formula; symmetry; method; calculated band gap by HISS [eV]; calculated excess of the least direct gap over the band gap by HISS [eV]
Li₂CdSiO₄; I-42m; HISS; 5.31; 0.78
Li₂CaMg₂HfN₄; P-3m1; HISS; 2.45; 0.63
Y₂Zn₄ThO₄S₅; P-4m2; HISS; 4.01; 0.00
Ba₂Ag₄Se₅; C2/m; HISS; 1.87; 0.00